## Ga2Te5 (I4/m), (310)-oriented surface
DFT (r2SCAN) results
surface energy σ: 0.25 J/m2

## Zr3ON (R-3), (10-14)-oriented surface
DFT (r2SCAN) results
surface energy σ: 1.97 J/m2

## NiAs-type MnSb, (10-11)-oriented surface
DFT (r2SCAN) results
surface energy σ: 0.79 J/m2

## AlGeP (P3m1), (01-13)-oriented surface
r2SCAN+rVV10 results
remark: may be polar
surface energy σ: 1.26 J/m2

## Nb6FeRh (Pm-3), (111)-oriented surface
r2SCAN+rVV10 results
surface energy σ: 2.94 J/m2

## NiTeO3 (Pnma), (100)-oriented surface
r2SCAN+U results
surface energy σ: 0.58 J/m2

## CoIr2 (Immm), (013) surface
DFT (r2SCAN) results
surface energy σ: 2.29 J/m2

## Ra2CuScO4 (P4/mmm), (001) surface
DFT (r2SCAN) results
remark: may be polar
surface energy σ: 1.41 J/m2

## Nd11Ir4In9 (Cmmm), (100)-oriented surface
DFT (r2SCAN) results
surface energy σ: 1.04 J/m2

## ZrWMoO8 (P3m1), (01-12)-oriented surface
r2SCAN+D4 results
surface energy σ: 0.51 J/m2

## W3Ge4 (I4/mmm), (114)-oriented surface
DFT (r2SCAN) results
surface energy σ: 1.75 J/m2

## Sc4Bi3Te (P63/mmc), (10-13) surface
r2SCAN+rVV10 results
surface energy σ: 1.04 J/m2

## CuTi7(CO3)16 (P-1), (-111) surface
DFT (r2SCAN) results
surface energy σ: 0.45 J/m2

## Ba2CdAs2 (Cmc21), (011)-oriented surface
DFT (r2SCAN) results
surface energy σ: 0.59 J/m2

## B-Ta2O5, (010)-oriented surface
DFT (r2SCAN) results
surface energy σ: 1.17 J/m2

## SmTh3N4 (Pm-3m), (100)-oriented surface
DFT (r2SCAN) results
surface energy σ: 1.22 J/m2

## C49 ZrSi2, (131)-oriented surface
DFT (r2SCAN) results
surface energy σ: 1.61 J/m2

## KFeF4 (Cmcm), (130) surface
r2SCAN+U results
surface energy σ: 0.55 J/m2

## Y2Zr3Ge4 (P21/c), (11-3)-oriented surface
r2SCAN+rVV10 results
surface energy σ: 1.80 J/m2

## ZnCN2 (R-3m), (01-12)-oriented surface
r2SCAN+rVV10 results
surface energy σ: 0.59 J/m2

## La3O3Se (R-3), (10-11)-oriented surface
DFT (r2SCAN) results
surface energy σ: 0.82 J/m2

## NiSi2 (Fm-3m), (110)-oriented surface, spin-unpolarized
DFT (LDA) results
surface energy σ: 1.41 J/m2

## Y15Ag16BiSe32 (P1), (010)-oriented surface
DFT (r2SCAN) results
surface energy σ: 0.50 J/m2

## MgSi2B2O8 (P-1), (100)-oriented surface
r2SCAN+rVV10 results
surface energy σ: 0.49 J/m2

## Cs3HTe2 (P21/c), (11-1)-oriented surface
r2SCAN+rVV10 results
surface energy σ: 0.26 J/m2

## ordered Sc0.25Ga0.75N (Cm), (11-1)-oriented surface
DFT (r2SCAN) results
surface energy σ: 1.61 J/m2

## TmPd2Si (Pnma), (110)-oriented surface
DFT (r2SCAN) results
surface energy σ: 1.48 J/m2

## TlY3N2 (P63/mmc), (0001) surface
DFT (r2SCAN) results
surface energy σ: 1.48 J/m2

## SrInGeH (P3m1), (11-20) surface
DFT (r2SCAN) results
surface energy σ: 0.78 J/m2

## CaFe2B6 (Immm), (121)-oriented surface, spin-unpolarized
DFT (r2SCAN) results
surface energy σ: 2.01 J/m2

## AgZnInSe3 (I-42d), (105)-oriented surface
r2SCAN+rVV10 results
surface energy σ: 0.50 J/m2

## Ta4CoBe (I422), (101)-oriented surface, spin-unpolarized
DFT (r2SCAN) results
surface energy σ: 2.94 J/m2